At the GFN1-xTB (tight binding) level, hexagonal WSeS (P-6m2, #187) (-0.75% [11-20] uniaxial strain) (remark: doubtful) shows an electron effective mass of 0.81 m_e.
At the DFT (PBEsol) level, orthorhombic ordered In0.5Ga0.5N (Pmc2_1, #26) shows an electron effective mass of 0.07 m_e.